Computed values

Calculations on K₄Ca₂As₂Te (space group I4/mmm) with an optimally tuned hybrid (PBE-based) yield a tuned short-range Hartree–Fock exchange fraction of 32.4 % and a quadratic spread of the Wannier function used to tune the functional of 3.46 Å². With an optimally tuned hybrid (PBE-based), we obtain for Ac₂TeSeF₂ (space group P4/nmm) a tuned short-range Hartree–Fock exchange fraction of 38.6 % and a quadratic spread of the Wannier function used to tune the functional of 3.85 Å². Calculations on 2H ε-gallium selenide with an optimally tuned hybrid (PBE-based) yield a tuned short-range Hartree–Fock exchange fraction of 31.2 % and a quadratic spread of the Wannier function used to tune the functional of 2.66 Å². Calculations on orthorhombic arsenic(V) oxide with an optimally tuned hybrid (PBE-based) yield a tuned short-range Hartree–Fock exchange fraction of 26.5 % and a quadratic spread of the Wannier function used to tune the functional of 0.80 Å². With an optimally tuned hybrid (PBE-based), we obtain for Tl3SbS3 (space group R3m) a tuned short-range Hartree–Fock exchange fraction of 20.9 % and a quadratic spread of the Wannier function used to tune the functional of 6.62 Å². Calculations on Cd2SnS4 (space group Imma) with an optimally tuned hybrid (PBE-based) yield a tuned short-range Hartree–Fock exchange fraction of 25.7 % and a quadratic spread of the Wannier function used to tune the functional of 2.13 Å². With an optimally tuned hybrid (PBE-based), we obtain for Rb₃YCl₆ (rubidium yttrium chloride) (space group Fm-3m) a tuned short-range Hartree–Fock exchange fraction of 50.1 % and a quadratic spread of the Wannier function used to tune the functional of 1.41 Å². Calculations on RbKBr₂ (rubidium potassium bromide) (space group Fm-3m) with an optimally tuned hybrid (PBE-based) yield a tuned short-range Hartree–Fock exchange fraction of 49.8 % and a quadratic spread of the Wannier function used to tune the functional of 1.87 Å². Calculations on BaHgSe2 (space group Amm2) with an optimally tuned hybrid (PBE-based) yield a tuned short-range Hartree–Fock exchange fraction of 32.0 % and a quadratic spread of the Wannier function used to tune the functional of 2.97 Å². With an optimally tuned hybrid (PBE-based), we obtain for stolzite (PWO) a tuned short-range Hartree–Fock exchange fraction of 22.6 % and a quadratic spread of the Wannier function used to tune the functional of 1.17 Å². Calculations on LiNbO₂ (lithium niobite) (space group P6₃/mmc) with an optimally tuned hybrid (PBE-based) yield a tuned short-range Hartree–Fock exchange fraction of 15.3 % and a quadratic spread of the Wannier function used to tune the functional of 5.12 Å². Calculations on BaAgSF (space group P4/nmm) with an optimally tuned hybrid (PBE-based) yield a tuned short-range Hartree–Fock exchange fraction of 24.4 % and a quadratic spread of the Wannier function used to tune the functional of 2.41 Å².